First-principles data

* AuS3Ta in No. 63, P = 4 GPa: DFT (PBEsol) D(E) averaged from about 0.2 eV below to about 0.2 eV above E_F 0.056 states/eV per atom
* Au2Cu2In3 in No. 12: HSE12 D(E) averaged from about 0.2 eV below to about 0.2 eV above E_F 0.258 states/eV per atom